formula; system; method; remark; result
a Ge vacancy near the interface of Al2O3 on Ge(001); 7.6 Å into the Ge from interface 1, the upper (001) face of Ge against Al2O3, at a site bonded to 4 Ge; DFT-HSE06; "one site in one model; not converged with the cell's size; this method missed its lab check"; "E(-1/-2) − EV, with EV of Ge 0.11 eV; trap depth below the Ge conduction band, -1/-2 transition 0.55 eV; Et − Ev (-1/-2), a-Al₂O₃ 2.39 eV; E_CBM(a-Al₂O₃) − ε(-1/-2) 3.05 eV"
germanium vacancy (V_Ge) in the vicinity of the Ge(001)-GeO₂ interface; 3.5 Å into the Ge from interface 1, at a site bonded to 4 Ge; DFT-r2SCAN; "one site in one model; one charge is only metastable; a nearby site is lower; a lower state of another sort isn't counted; not converged with the cell's size; the same calculation in HSE06 missed its lab check"; "E(+1/0) − EV, with EV of Ge -0.49 eV; E(0/-1) − EV, with EV of Ge -0.25 eV"
interstitial H near the interface of HfO2 on Ge(001); 1.4 Å into the amorphous HfO2 from interface 2, the lower (001) face of Ge against HfO2, bonded to 1 O at charge +1, bonded to 2 Hf at charge -1; TASK; "one site in one model; one charge is only metastable; includes a wider rearrangement of the stack; its depth differs with its charge; the same calculation in HSE06 missed its lab check"; E(+1/-1) − EV, with EV of Ge 1.89 eV
oxygen vacancy near the interface of germanium (001) with SiO₂; 0.4 Å into the Ge from interface 2, at a site bonded to 2 Ge; DFT-HSE06; "one site in one model; one charge is only metastable; this method missed its lab check"; "E(0/-1) − EV, with EV of Ge 1.83 eV; trap depth below the Ge conduction band, 0/-1 transition -1.17 eV; Et − Ev (0/-1), a-SiO₂ 5.60 eV; E_CBM(a-SiO₂) − ε(0/-1) 1.88 eV; E(0/-2) − EV, with EV of Ge 1.15 eV; trap depth below the Ge conduction band, 0/-2 transition -0.48 eV"